Formula  Space group  Functional  Result
AlMnCu₂Se₄  I4̄  DFT (r2SCAN)  mean Bader charge (Cu) 0.48 e; mean Bader charge (Mn) 1.12 e; mean Bader charge (Al) 2.20 e; mean Bader charge (Se) -1.07 e
GaPt₄Ba₂Sb₃  P4̄m2  DFT (r2SCAN)  nearest neighbours (Pt–Ga) 2.65 Å; nearest neighbours (Pt–Sb) 2.65 Å; nearest neighbours (Ba–Ga) 3.54 Å